First-principles data

CsCa(N3)3·H2O (space group P-1), N vacancy, site 2i at 0.04 0.82 0.45, in equilibrium with the phases into which the crystal would decompose; r²SCAN with HSE06 band edges; defect formation energy of the +1 charge state for EF at the valence band edge: -2.92 eV; defect formation energy of the 0 charge state for EF at the valence band edge: 0.57 eV; defect formation energy of the -1 charge state for EF at the valence band edge: 5.10 eV; defect formation energy of the -2 charge state for EF at the valence band edge: 10.31 eV; defect formation energy of the -3 charge state for EF at the valence band edge: 16.33 eV
Be4Te3Se (space group P-4m2, tetragonal), I_Te defect, 2f site at (0.5, 0.5, 0.26); r²SCAN with HSE06 band edges; E(+1/-1) - E_VBM: 2.29 eV; E_CBM - E(+1/-1): 0.34 eV
Zr5GaSn3 (space group P63/mcm, hexagonal), (0001)-oriented surface, top layer a half layer of Zr2Ga, then Zr3Sn3; r2SCAN meta-GGA; shift of the outer Zr atoms toward the vacuum, relative to the slab midplane: -0.22 Å; shift of the outer Ga atoms toward the vacuum, relative to the slab midplane: -0.06 Å
W3Se4S2 (space group P-6m2, hexagonal), Se_W defect, 2h (1/3, 2/3, z) site with z = 0.32; r²SCAN+rVV10 with HSE06 band edges (remark: further charges may be stable; The perfect crystal gains by a distortion that a defect or a carrier set off in another calculation, so it is probably unstable at 0 K, and these numbers are for the undistorted form); number of unpaired electrons (q = 0): 0.00; number of unpaired electrons (q = -1): 1
Mo3Pd2N (space group P4132), (100) surface, ending in Mo over Pd; r2SCAN meta-GGA; shift of the outer Mo atoms toward the vacuum, relative to the slab midplane: -0.27 Å
Rb2Os3O5Cl7 (space group C2/c, monoclinic), V_Cl^{×} defect, Wyckoff site 8f, x = 0.15, y = 0.44, z = 0.32, Cl-rich chemical potential; r2SCAN meta-GGA; ΔEf without atomic relaxation: 2.21 eV; change in net magnetic moment: 1 μ_B
Ti5Si2P2 (space group Cmce, orthorhombic), (100)-oriented surface, top layer P, then 2 Ti; r2SCAN meta-GGA; surface energy: 1.3 J m-2
NiIr2 (space group Immm, orthorhombic), (001)-oriented surface, top layer a half layer of Ni, then Ir; r2SCAN meta-GGA; shift of the outer Ni atoms toward the vacuum, relative to the slab midplane: -0.18 Å
BaCu3O4 (space group Cmmm); r2SCAN meta-GGA; net magnetization: 0.0 Bohr magnetons per atom
Sc4HfAg3 (space group P4/mmm, tetragonal), (100)-oriented surface, top layer 4 Sc, then HfAg3; r2SCAN meta-GGA; electron work function: 3.1 eV
Pd3Te2 (space group R32, rhombohedral); r2SCAN meta-GGA; Fermi-level DOS including spin-orbit effects: 0.34 per eV per atom
rutile (titanium dioxide), Na_i defect; HSE06 hybrid DFT (remark: further charges may be stable); zero-phonon line for hole capture in charge state 0: 3.11 eV; reorganization energy for hole capture by the q = 0 defect: 0.78 eV; mean phonon energy ħω for hole capture at q = 0: 84 meV; HR factor S, lower limit (h⁺ capture, charge state 0): 9.3; classical activation barrier to radiationless hole capture at a centre of charge 0: 1.73 eV; Eem (radiative h⁺ capture, initial charge 0): 2.32 eV